When the reaction Ru(C2H5)Cp(CO)2* + H* → RuCp(CO)2* + C2H6* on Ru(10-11) is calculated with RPBE//rev-vdW-DF2 (remark: the barrier may be far too high, as the path may not begin at the reactant's lowest pose), the activation barrier from the separately adsorbed reactants is 1.46 eV.
We ran r²SCAN on r²SCAN+rVV10 geometries on a Ga atom (in C4H10Ga; bonded to 2 C, and to Ge of the surface) of reacted GaEt3 (split into C4H10Ga (on Ge) and C2H5 (on Si)) on bare Si0.5Ge0.5(100) slab with surface dimers buckled in a p(2 × 2) pattern (coverage 0.82 per nm²) (remark: one random arrangement of the alloy; other products may be lower) and found that its Bader charge of Ga (ground state) is 0.97 e, its Bader charge of Ga (with the core hole, counting its charge) is 0.99 e and its adsorbate's gain of Bader electrons with the core hole (which overstates the charge transfer) is 0.61.
We ran rev-vdW-DF2 on the band of the bend of SiH bonded to two Cl and Si (the higher in wavenumber of 2 such; one mode per cell) at the reacting site after the step SiH2Cl2(g) → SiHCl2* + H* (at an adatom and the nearest rest atom (bare Si and bare Si)) on clean Si(111)-2×2 with adatoms (1.5 nm² cell) (remark: the product may have lower forms) and found that its harmonic wavenumber is 740 cm-1.
When a nearest-neighbor Nb(Zr)–F(i) pair in m-zirconia (charge -2, spin 1, about C1 symmetry, nucleus: Zr with 7 O at 2.03 to 2.30 Å, 3.39 Å from the atom with the most spin) is calculated with r²SCAN on HSE06 geometries (remark: hardly checked against measurements for such a metal; the isotropic part lacks core polarization; in a test radical the isotropic part was over 25% off the all-electron value), the axial ⁹¹Zr hyperfine coupling b (A∥ = a + 2b) is 0.21 MHz.
When a nearest-neighbor C(N)–Mg(Al) pair in wurtzite aluminum nitride (charge +1, spin 1/2, about C1 symmetry, nucleus: Al with 3 N at 1.85 to 1.90 Å and 1 C at 2.25 Å, 2.25 Å from the atom with the most spin) is calculated with HSE06 hybrid DFT (remark: this charge is never the stable one; the isotropic part lacks core polarization), the principal ²⁷Al hyperfine value (smallest in size) is 19.8 MHz, the principal ²⁷Al hyperfine value (middle in size) is 20.3 MHz and the principal ²⁷Al hyperfine value (largest in size) is 40.3 MHz.
We ran HSE06 ΔSCF on an O atom (bonded to 1 Al at 1.75 Å and 1 Zr at 1.94 Å with an angle of 177°; 1.5 Å from the defect's centre; 0.4 Å into the amorphous Al2O3 from the interface) at an O vacancy (charge +2; 0.5 Å into the amorphous Al2O3 from the interface) in a stack of amorphous Al2O3 with an amorphous ZrO2 overlayer (remark: atoms' shifts narrowly missed their lab check; one small model of the interface; includes a wider rearrangement of the stack; includes this model's interface dipole; not converged with the cell's size) and found that its core-level O 1s binding-energy shift (relative to the mean line inside the amorphous ZrO2 without the defect) is 0.51 eV.
When a nearest-neighbor Sc(Hf)–Ta(Hf) pair in m-hafnium oxide (charge -1, spin 1/2, about C1 symmetry, nucleus: Sc with 7 O at 2.06 to 2.34 Å, part of the defect, 3.25 Å from the atom with the most spin) is calculated with PBEsol on HSE06 geometries, the net spin on the atom (in its Voronoi cell) is 0.006 electrons.
When an O atom (bonded to 1 In and 2 Ga; 3.24 Å from the defect) at an O vacancy holding two H (charge +2; as one H on metal and a hydroxyl; the missing O was bonded to 1 In and 2 Ga; nearest metals Ga at 1.8 Å, Ga at 1.9 Å, In at 2.3 Å, Ga at 3.1 Å and Ga at 3.3 Å) in amorphous indium gallium oxide with an atomic In:Ga ratio of 1:5 is calculated with HSE06 on r²SCAN geometries (remark: such values missed their lab check; a learned potential made the glass), the quadrupole coupling C_Q of ¹⁷O is 5.31 MHz.